Computed values

With r²SCAN, we obtain for orthorhombic CrSiAsO (space group Pmc2$_1$, orthorhombic) (at T = 300 K) a frequency below which heat is carried (50%) of 59 cm-1 and a frequency below which heat is carried (90%) of 174 cm-1.

With r2SCAN+U, we obtain for hexagonal BaMn(CO$_3$)F$_2$ (space group P6$_3$/m, hexagonal) (at T = 300 K) a frequency below which heat is carried (50%) of 54 cm-1 and a frequency below which heat is carried (90%) of 270 cm-1.

With r2SCAN+U, we obtain for NiGa2GeO6 (space group C2/c) (at 300 K) a frequency below which heat is carried (50%) of 71 cm-1 and a frequency below which heat is carried (90%) of 169 cm-1.

Calculations on orthorhombic hafnium tin oxide HfSnO$_4$ (space group Cmmm, orthorhombic) (at T = 300 K) with r²SCAN yield a frequency below which heat is carried (50%) of 87 cm-1 and a frequency below which heat is carried (90%) of 226 cm-1.